DFT results

cuprite Cu₂O, +3% uniaxial strain along [110], other dimensions held by PBEsol => ΔE vs. the undeformed cell 4.766 meV atom⁻¹, uniaxial stress (tension positive) 4.018 GPa
tetragonal Cd₄SnS₅ (cadmium tin sulfide) (I4/mmm), at 0.5 GPa by AM05 => theoretical E_gap 0.00 eV